PBE run on MgInAlO4 (R3m), +1% uniaxial strain parallel to [1-100] finished: a-axis length = 3.338 Å, cell length c = 25.34 Å, crystal density = 4.721 g/cc, average distance from each atom to its closest neighbor = 1.960 Å, minimum distance from O to its nearest neighbors = 1.869 Å, maximum first-shell O–neighbour separation r_max = 2.212 Å
RPBE run on InGaAsSb (Pmm2) finished: K0 = 42 GPa
rev-vdW-DF2 run on Mo2Re2SSe7 (P3m1), P = 6 GPa finished: V/N = 18.0 Å^3/atom
PBE run on HfPbGeSiO8 (P2) finished: average electron effective mass = 0.29 m_0
PBE+D3 run on defect chalcopyrite cadmium gallium selenide (remark: doubtful: it includes the strain energy of another functional's geometry) finished: ΔHf = -0.65 eV/atom
SCAN run on chromium monosilicide (Pm-3m) (remark: doubtful: it includes the strain energy of another functional's geometry) finished: ΔHf = -0.12 eV/atom; vs expt.: CrSi (P213): formation enthalpy -13.1 kcal/mol (298 K)
LAK run on LiLu4AlS8 (F-43m) finished: calculated direct band gap = 2.028 eV
PBEsol run on Ir2Co5Ni (C2/m), +0.8% uniaxial strain parallel to [100] finished: DOS within ~0.2 eV of EF = 1.270 states/eV per atom, spin polarisation near the Fermi level = -30.53 %, largest local spin magnetic moment μ_spin = 1.767 μB, E(ε) − E(0) = 0.835 meV per atom, stress along the uniaxial loading direction (positive for tension) = 2.910 GPa